First-principles data

At the HSE06 on r2SCAN geometries level, an O atom (bonded to 3 In and 1 Ga; 2.68 Å from the defect) at an O vacancy holding one H (charge -1; as H on metal; the missing O was bonded to 1 In and 3 Ga; nearest metals Ga at 2.0 Å, Ga at 2.2 Å, Ga at 2.5 Å, In at 2.5 Å and In at 2.9 Å) in non-crystalline InGaZnO4 (remark: such values missed their lab check; a learned potential made the glass; metals trap two of the electrons, and in HSE06 such forms are almost never as stable as charge +1) shows a quadrupole coupling C_Q of ¹⁷O of 2.55 MHz.
According to ωB97M-V//r2SCAN+rVV10, N adsorbed on the clean m-ZrO2(-111) surface (at an adsorbate coverage of 0.75 per square nanometre) (remark: not checked against measurements; a bond of the surface opens) has an adsorption energy (negative if bound) of -1.90 eV and an adsorption energy (against half a free N2 molecule) of 3.10 eV.
At the r2SCAN+rVV10 level, an unsupported 8-cation-layer HfO2 (100) slab cleaved from the tetragonal P42/nmc phase (Miller indices referred to a 3.6 × 3.6 × 5.2 Å cell, 3 H2O adsorbed per 37 Å² surface cell on each side) (remark: not checked against measurements; it may have no barrier to the lower form; only metastable) shows a change from the bulk in the spacing between cation layers 1 and 2 (counted from the surface, mean of both faces) of -15.8 %, a change from the bulk in the spacing between cation layers 2 and 3 (counted from the surface, mean of both faces) of 11.1 %, a change from the bulk in the spacing between cation layers 3 and 4 (counted from the surface, mean of both faces) of -5.7 % and a change from the bulk in the spacing between cation layers 4 and 5 (counted from the surface, mean of both faces) of 4.9 %.
According to optB86b-vdW on r2SCAN geometries, dissolved Li in WC [P-6m2] (rich limits set by the pure elements or spontaneous vacancies, ignoring other compounds) (remark: not checked against measurements) has an equilibrium activation energy of diffusion as an interstitial, from its most stable site (W-rich) of 5.06 eV and an equilibrium activation energy of diffusion as an interstitial, from its most stable site (C-rich) of 5.06 eV.